{"formula": "amorphous HfAlOxNy (Hf:Al = 79:21, O:N = 93:7)", "xc": "r2SCAN meta-GGA", "remark": "a learned potential made the glass", "εs": 18.2}